yttrium copper silicide (YCu4Si2) [Cmmm, no. 65] by DFT-r2SCAN => bulk modulus 131 GPa